rev-vdW-DF2 on r2SCAN+rVV10 geometries predicts that the reaction Si-Si + NH3 → Si-NH2 + H-Si of one molecule with one Si-Si bond in hydrogenated amorphous silicon (a-Si:H) containing 10% hydrogen (H12Si108 supercell) (at one 2.48 Å bond picked for a low transition state, with the attacked Si bonded to 1 H and 3 Si, and the leaving Si to 4 Si at angles of 101°, 118° and 126° to the bond) (remark: not checked against measurements; a learned potential made the glass; other bonds change too; some cells of the glass have a lower form) has a pre-reaction complex (PRC) formation energy from the free gas molecule and the empty glass host of -1.15 eV.
r2SCAN on r2SCAN+rVV10 geometries predicts that the reaction Si-CH3 + H2 → Si-H + CH4 of one molecule with one Si-CH3 bond in porous organosilicate glass (SiCOH) with a CH3:Si ratio of 2:3 (Si27C18O45H54 model) (one typical bond, r = 1.84 Å, θ(Si–C–X) = 111°/111°/111°, nearest neighbors of attacked Si: 3 O and 1 C, of leaving C: 3 H and 1 Si) (remark: not checked against measurements; the glass is a bond-switching model) has a pre-reaction complex (PRC) formation energy from the free gas molecule and the empty glass host of -0.01 eV.
r2SCAN+rVV10 predicts that the reaction Si-O + NH3 → Si-NH2 + H-O of one molecule with one Si-O bond in amorphous organosilicate dielectric (SiCOH) containing one -CH3 group per silicon atom (simulated as Si22C22O33H66) (one site picked for a low-lying TS, d(Si–O) = 1.63 Å, ∠Si–O–Si = 140°, attacked Si bound to 3 O + 1 C, leaving O to 2 Si) (remark: not checked against measurements; the glass is a bond-switching model; other bonds change too) has a pre-reaction complex (PRC) formation energy from the free gas molecule and the empty glass host of 0.07 eV.
r2SCAN+rVV10 predicts that the reaction Si-N + H2O → Si-OH + H-N of one molecule with one Si-N bond in hydrogenated amorphous silicon carbonitride (SiCN:H) with 21% H (modelled as Si46N32C26H28) (at one 1.79 Å bond picked for a low transition state and for a low product, with the attacked Si bonded to 1 H and 3 N, and the leaving N to 3 Si at angles of 89° and 120° to the bond) (remark: not checked against measurements; the glass is a bond-switching model; this glass's gap and easiest reactions may be those of defects) has a pre-reaction complex (PRC) formation energy from the free gas molecule and the empty glass host of -0.70 eV.
r2SCAN+rVV10 predicts that the reaction Si-Si + NH3 → Si-NH2 + H-Si of one molecule with one Si-Si bond in a-SiOₓ (x = 1.5, Si44O66 model) (at one 2.42 Å bond selected for low transition-state energy, attacked Si coordinated by 2 O and 2 Si, leaving Si by 2 O and 2 Si, its other bonds at 101°, 105° and 125° to the breaking bond) (remark: not checked against measurements; the glass is a bond-switching model; other bonds change too) has a pre-reaction complex (PRC) formation energy from the free gas molecule and the empty glass host of -0.27 eV.
r2SCAN on r2SCAN+rVV10 geometries gives the reaction Ti-O + NH3 → Ti-NH2 + H-O of one molecule with one Ti-O bond in vitreous TiO2 (scission of a representative 1.92 Å bond, with 6 O around the attacked titanium and 3 Ti around the leaving oxygen, whose other bonds lie 97° and 155° from it) (remark: not checked against measurements; a learned potential made the glass; other bonds change too; the search is unsure in glasses with a metal) a pre-reaction complex (PRC) formation energy from the free gas molecule and the empty glass host of 1.90 eV.
r2SCAN on r2SCAN+rVV10 geometries gives the reaction Hf-O + H2O → Hf-OH + H-O of one molecule with one Hf-O bond in vitreous HfAl2O5 (at one 2.07 Å bond chosen for a low-lying TS, where the attacked Hf has 7 O neighbors and the leaving O has 2 Al and 1 Hf, at 103° and 104° to the bond) (remark: not checked against measurements; a learned potential made the glass; other bonds change too; the search is unsure in glasses with a metal; includes a lasting rearrangement of the glass) a pre-reaction complex (PRC) formation energy from the free gas molecule and the empty glass host of -0.17 eV.
r2SCAN on r2SCAN+rVV10 geometries predicts that the reaction Si-N + CH3OH → Si-OCH3 + H-N of one molecule with one Si-N bond in hydrogenated silicon nitride glass (SiN:H, H atomic fraction 20%) represented by Si44N62H26 (one representative 1.74 Å bond, attacked Si coordinated by 1 H and 3 N, leaving N by 3 Si at 111° and 126° to that bond) (remark: not checked against measurements; the glass is a bond-switching model) has a pre-reaction complex (PRC) formation energy from the free gas molecule and the empty glass host of 1.80 eV.
rev-vdW-DF2 on r2SCAN+rVV10 geometries predicts that the reaction Mg-O + H2O → Mg-OH + H-O of one molecule with one Mg-O bond in vitreous CaMgSi2O6 (at one 2.1 Å bond picked for a low transition state, with the attacked Mg bonded to 4 O, and the leaving O to 1 Si, 1 Mg and 2 Ca at angles of 92°, 97° and 110° to the bond) (remark: not checked against measurements; a learned potential made the glass; other bonds change too; the search is unsure in glasses with a metal; includes a lasting rearrangement of the glass) has a pre-reaction complex (PRC) formation energy from the free gas molecule and the empty glass host of -0.54 eV.
r2SCAN+rVV10 predicts that the reaction Si-C + HCl → Si-Cl + H-C of one molecule with one Si-C bond in Si36N22C28H54 model of a-SiCN:H at 39 at% H (at a single typical bond 1.85 Å long, where the attacked Si has 1 Si–H, 1 Si–N and 2 Si–C bonds and the leaving C has 1 C–H and 3 C–Si bonds, the reacting one at 106°, 110° and 116° to the others) (remark: not checked against measurements; the glass is a bond-switching model) has a pre-reaction complex (PRC) formation energy from the free gas molecule and the empty glass host of -0.23 eV.
PBE0-D3(BJ) on r2SCAN+rVV10 geometries predicts that the reaction Al-O + HF → Al-F + H-O of one molecule with one Al-O bond in vitreous Al2SiO5 (attack at Al in 4-fold O coordination, leaving O attached to 1 Si and 1 Al with a bond angle of 121°, at one 1.72 Å bond selected for a low-energy TS) (remark: not checked against measurements; a learned potential made the glass; the search is unsure in glasses with a metal) has a pre-reaction complex (PRC) formation energy from the free gas molecule and the empty glass host of -0.45 eV.
r2SCAN+rVV10 predicts that the reaction Si-O + HCl → Si-Cl + H-O of one molecule with one Si-O bond in vitreous Si2N2O (one typical bond, r = 1.64 Å, θ(Si–O–Si) = 126°, nearest neighbors of attacked Si: 1 O and 3 N, of leaving O: 2 Si) (remark: not checked against measurements; a learned potential made the glass) has a pre-reaction complex (PRC) formation energy from the free gas molecule and the empty glass host of -0.06 eV.
r2SCAN+rVV10 predicts that the reaction Si-O + H2 → Si-H + H-O of one molecule with one Si-O bond in vitreous HfSiO4 (site selected as typical, Si–O distance 1.62 Å, first shell of 4 O for the attacked Si and 2 Si for the leaving O, Si–O–Si = 133°) (remark: not checked against measurements; a learned potential made the glass; the search is unsure in glasses with a metal) has a pre-reaction complex (PRC) formation energy from the free gas molecule and the empty glass host of -0.08 eV.
rev-vdW-DF2 on r2SCAN+rVV10 geometries predicts that the reaction Si-CH3 + NH3 → Si-NH2 + CH4 of one molecule with one Si-CH3 bond in organosilicate glass (SiCOH) with one methyl group to three Si (modelled as Si30C10O55H30) (at one 1.83 Å bond picked as typical, with the attacked Si bonded to 3 O and 1 C, and the leaving C to 3 H and 1 Si at angles of 108°, 112° and 113° to the bond) (remark: not checked against measurements; the glass is a bond-switching model) has a pre-reaction complex (PRC) formation energy from the free gas molecule and the empty glass host of -0.19 eV.
rev-vdW-DF2 on r2SCAN+rVV10 geometries gives the reaction Si-N + H2O → Si-OH + H-N of one molecule with one Si-N bond in vitreous Si4O5N2 (one representative 1.73 Å bond, attacked Si coordinated by 2 O and 2 N, leaving N by 3 Si at 107° and 129° to that bond) (remark: not checked against measurements; a learned potential made the glass; other bonds change too) a pre-reaction complex (PRC) formation energy from the free gas molecule and the empty glass host of -0.58 eV.
r2SCAN on r2SCAN+rVV10 geometries gives the reaction Si-C + H2O → Si-OH + H-C of one molecule with one Si-C bond in amorphous silicon oxycarbide with 9% C and no H (modelled as Si42C10O64) (at one 1.98 Å bond picked for a low product, with the attacked Si bonded to 3 O and 1 C, and the leaving C to 4 Si at angles of 108°, 108° and 120° to the bond) (remark: not checked against measurements; the glass is a bond-switching model; other bonds change too) a pre-reaction complex (PRC) formation energy from the free gas molecule and the empty glass host of -0.58 eV.